First-principles data

DFT-r2SCAN predicts that the (107) surface of Ru2PtGa4 in I4/mmm has a work function φ of 4.68 eV.
DFT-r2SCAN gives Ba4Y2Cu6O13 in Pmmm a maximum local magnetic moment of 0.47 μB, a magnetization of 0.00 T, a magnitude of the spin polarisation P at the Fermi energy of 0.00 % and an energy of the lowest non-ferromagnetic order relative to the ferromagnetic state of -40 meV per magnetic atom.
DFT-PBEsol predicts that Ru2 Sb1 Ta1 in I4/mmm, tetragonal has a compression modulus of 246 GPa.
G₀W₀@r2SCAN predicts that Al1 Cs2 Ga1 Te4 in C2, monoclinic has a calculated electronic energy gap Eg in the G0W0 approximation of 3.11 eV.
DFT-r2SCAN predicts that Ni16TlAl10P2 in P4/mmm has a magnetic moment per atom of 0.00 μB/atom.
r2SCAN+U gives CuCrO2 in P63/mmc a shear elastic modulus of 57.4 GPa and a Young's modulus of 155 GPa.
G₀W₀@r2SCAN gives MgAl2O4 spinel a lowest direct QP gap from one-shot GW starting from r2SCAN of 8.80 eV and a difference between the direct and fundamental band gaps (G0W0 from r2SCAN) of 0.00 eV.
DFT-HSE06 predicts that Bi3SbO8 in P-1 has a magnetic moment per atom of 0.00 μB/atom.
DFT-r2SCAN predicts that Na1 S3 Y2 in Immm, orthorhombic has a compression modulus of 73 GPa.
DFT-HSE06 gives Mg3 O5 Zn2 in I4/mmm, tetragonal a HSE06 Fermi surface complexity factor for electrons of 1, a minimum eigenvalue of the electron effective mass tensor at the HSE06 level of 0.33 m0, a maximum eigenvalue of the electron effective mass tensor at the HSE06 level of 0.40 m0, a min[E_CB2(k) − E_CB1(k)] for k near the CBM (HSE06) of 2.23 eV, an assured HSE06 conduction-band complexity factor of 1 and an assured conduction-band density of states effective mass at the HSE06 level of 0.34 m0.
DFT-r2SCAN gives Al1 Ba1 La1 O6 Ti1 in R3, rhombohedral a volumetric mass density of 6.28 g cm⁻³ and an energy of cohesion of 6.58 eV per atom.
DFT-r2SCAN gives B7 Pd36 in C2, monoclinic (remark: the magnetic order is undecided) a maximum local magnetic moment of 0.27 μB, a magnetization of 0.03 T, a magnitude of the spin polarisation P at the Fermi energy of 26 % and an energy of the lowest non-ferromagnetic order relative to the ferromagnetic state of 0.0 meV per magnetic atom.